1. neutral complex [Sr(NO3)(OH)(H2O)6] in water, distorted dodecahedral, singlet, ligand bound by 1 O; ligand, in any protonation state: nitrate: B3LYP-D4/C-PCM with no outer waters distance between strontium and the coordinating oxygen of the ligand 2.574 Å, distance from Sr to the nearest coordinated water oxygen 2.558 Å, maximum Sr–O(water) bond length 2.648 Å, Sr–OH bond length 3.052 Å